Computed values

We ran DFT-LDA on MnS in Cmc21 (-0.75% uniaxial strain along [100]) and found that its largest spin moment on one atom is 3.698 μB. Measurements on unstrained MnS (α, Fm-3m) find an ordered moment of 5 μB (for Mn, low temperature, neutron diffraction).

We ran GGA-PBE on EuBaHfTiO6 in No. 216 (biaxial ε∥ = -1%, (001) plane) and found that its largest spin moment on one atom is 6.569 μB, its energy relative to the unstrained cell is 3.276 meV/atom and its mean in-plane stress, positive in tension is -3.665 GPa.